Q: What does binary-encounter-Bethe (BEB) theory on Hartree-Fock orbitals with an ωB97M-V threshold give for gaseous Si(OEt)2 (name: diethoxosilicon) (remark: not checked against measurements)?
A: The total EI cross section (10 eV) is 0.190 Å², the total EI cross section (12 eV) is 0.608 Å², the total EI cross section (15 eV) is 1.81 Å², the total EI cross section (20 eV) is 5.07 Å², the total EI cross section (30 eV) is 10.3 Å² and the total EI cross section (50 eV) is 15.0 Å².

Q: What does r2SCAN+rVV10 give for amorphous Al2O3 bearing 7.2 OH per nm², with adsorbed H2O2 (coverage 0.90 per nm², intact) (remark: one small patch, and a learned potential made the glass; the surface is metastable, as it has a lower form)?
A: The deformation energy of the substrate is 0.33 eV, the E(adsorbate in adsorbed geometry) − E(relaxed free adsorbate) is 0.10 eV, the interaction energy of the deformed adsorbate and surface is -1.78 eV, the nonlocal dispersion contribution to the adsorption energy is -0.23 eV, the change in vibrational zero-point energy (ZPE) due to adsorption is 0.08 eV and the highest-frequency harmonic mode of the adsorbate is 3028 cm-1.

Q: What does r²SCAN give for a Zn atom (bonded to 4 O; 3.88 Å from the defect) at an O vacancy holding one H (charge -1; as H on metal; the missing O was bonded to 1 Ga and 2 Zn; nearest metals Zn at 1.6 Å, Zn at 1.9 Å, Ga at 2.0 Å, Zn at 2.9 Å and Ga at 3.3 Å) in amorphous oxide with a metal composition of In:Ga:Zn = 1:1:2 (remark: not checked against measurements; a learned potential made the glass; it may ionize in a larger cell; metals trap two of the electrons, and in HSE06 such forms are almost never as stable as charge +1; without the cell's charged background, about 0.2 eV higher per unit of positive charge; with the core hole its sign may differ)?
A: The ΔEB(Zn 1s, initial state) with respect to the pristine-film Zn average is -0.07 eV and the initial-state ΔBE(Zn 1s) vs. the same atom without the defect is 0.07 eV.

Q: What does r2SCAN+rVV10 give for the reaction Si-O + H2O → Si-OH + H-O of one molecule with one Si-O bond in x = 1.5 composition of a-SiOₓ modeled by Si44O66 (at one 1.6 Å bond picked as typical, with the attacked Si bonded to 4 O, and the leaving O to 2 Si at an angle of 156° to the bond, in the product) (remark: the glass is a bond-switching model; the attacked bond doesn't fully break)?
A: The q_Bader(attacked Si) is 3.28 e, the Bader charge q(O) of the leaving atom is -1.52 e, the Bader charge on the O atom of the molecule is -1.43 e and the transferred-H Bader charge is 0.68 e.

Q: What does HSE06 on r2SCAN geometries give for an In atom (bonded to 6 O at 2.13 to 2.39 Å) in amorphous In-Zn-O with In:Zn = 5:1 (defect-free, quenched sample 2) (remark: such values missed their lab check, which had only other elements; a learned potential made the glass)?
A: The ¹¹⁵In quadrupole coupling C_Q (eQV_zz/h) is 238 MHz.

Q: What does HSE06 on r2SCAN+rVV10 geometries give for a free-standing (100) film of 6 cation layers cut from monoclinic (P21/c) ZrO2 (2×1 cell, bare) (remark: this method missed its lab check; the k-mesh can miss a band edge)?
A: The IE from the bulk valence band edge (two-face mean) is 8.52 eV.

Q: What does r2SCAN+rVV10//rev-vdW-DF2 give for the Mo(110) surface reaction step Zn(C2H5)2(s) + MoF5(s) → Zn(C2H5)2F(s) + MoF4(s), with (s) denoting an adsorbed surface species (remark: the same calculation in rev-vdW-DF2 missed its lab check; no saddle, as the path falls straight to the products; the top lies below the separated reactants or products)?
A: The energy barrier of the proposed pathway from the isolated adsorbed reactants is -0.01 eV.

Task: estimate the r2SCAN on r2SCAN+rVV10 geometries result for a Cl atom (in Cl2Si; bonded to Si; one of 2 alike) of reacted SiCl2 (turned into Cl2H2NSi (with NH2 from the slab, on Si)) on β-Si3N4 (0001) facet functionalized with NH2 at 6.0/nm² and NH at 6.0/nm² (coverage 0.67 per nm²) (remark: other products may be lower).
Answer: Bader charge on Cl in the ground state -0.77 e, Bader charge of Cl with the core hole (hole charge included) -0.03 e and adsorbate Bader electron gain in the core-hole state (overstates charge transfer) 0.34

Task: estimate the transition-state theory on r2SCAN+rVV10 (no better than guessing on published processes) result for the initial uptake of tetrakis(dimethylamido)hafnium with no inhibitor on bare CoSi2(111), ending in a Si-Co-Si trilayer versus amorphous HfO2 with 6.7 OH per nm² (precursor at 10 Pa) (remark: this method missed its lab check on sticking probabilities; first steps on ideal surfaces, not a film's selectivity; one patch of a glass that a learned potential made; this approach missed its lab check on selectivity; uptake on CoSi2(111) may be too high).
Answer: log10 of the uptake rate on CoSi2(111) over that on HfO2 at 150 °C 0.0, log10 of the uptake rate on CoSi2(111) over that on HfO2 at 250 °C 0.0 and log10 of the uptake rate on CoSi2(111) over that on HfO2 at 350 °C 0.0

Q: What does PBEsol (partly with r2SCAN force constants) + T-matrix and Boltzmann transport give for Er on Zn's site in ZnInGaO4 (space group R3m) (ordered model, charge +1, no free-carrier scattering, 1e20 defects/cm³, 300 K, relaxation-time approximation) (remark: the same calculation in r2SCAN missed its lab check on dopants that give free carriers; the defect's scattering is probably a little low; the real, disordered material conducts heat much less well)?
A: The phonon frequency at 50% cumulative lattice thermal conductivity is 1.3 THz and the phonon mean free path Λ corresponding to a normalized cumulative thermal conductivity of 50% is 210 nm.

Q: What does scalar-relativistic ωB97M-V give for an isolated neutral W–W atom pair (lowest electronic state found, head-on collision, by centre-of-mass energy) (remark: not checked against measurements)?
A: The minimum interatomic separation R_min in a collision at 300 eV is 0.975 Å, the minimum interatomic separation R_min in a collision at 1000 eV is 0.755 Å and the minimum interatomic separation R_min in a collision at 3000 eV is 0.576 Å.

Q: What does r2SCAN+rVV10 give for rutile-phase TiO2 doped substitutionally with 1 Sc in place of Ti and interstitially with 1 Li per 8 formula units (lowest arrangement found, stress-free, space group P1) (remark: not checked against measurements)?
A: The mean bond distance around Ti is 1.945 Å, the length of the shortest bond to any titanium atom is 1.812 Å, the Ti-site ECoN is 5.6, the maximum displacement d_max of Ti from its ideal site is 0.28 Å, the mean bond distance around Sc is 2.088 Å and the length of the shortest bond to any scandium atom is 2.060 Å.

Q: What does r²SCAN give for WC-type NbN (space group P-6m2) (r2SCAN structure)?
A: The average Fermi velocity is 3.09 ×10⁵ m/s.

Task: estimate the optB88-vdW//rev-vdW-DF2 result for CHCCHCCH adsorbed on IrAl(110) exposing both Al and Ir atoms (remark: the same calculation in rev-vdW-DF2 missed its lab check).
Answer: formation energy relative to CH4(g) and H2(g) 6.44 eV

Q: What does RPBE-D3//r2SCAN+rVV10 give for acetone adsorbed on bare monoclinic HfO2(-111) (coverage 0.76 per nm², intact) (remark: a bond of the surface opens)?
A: The Ead (negative values indicate attraction to the surface) is -1.15 eV.

Task: estimate the LAK ΔSCF on r2SCAN geometries result for an In atom (with a share of the trapped electrons; neighbours O at 2.13, 2.20, 2.21 and 2.40 Å; nearest metal Ga at 2.66 Å; 1.93 Å from the defect) at an O vacancy (charge 0; the missing O was bonded to 1 In and 2 Ga; nearest metals Ga at 1.4 Å, In at 1.9 Å, Ga at 2.0 Å, In at 3.5 Å and In at 3.6 Å) in amorphous oxide with a metal composition of In:Ga:Zn = 4:1:1 (remark: not checked against measurements; a learned potential made the glass).
Answer: EB(In 3d) − ⟨EB(In 3d, defect-free film)⟩ -0.42 eV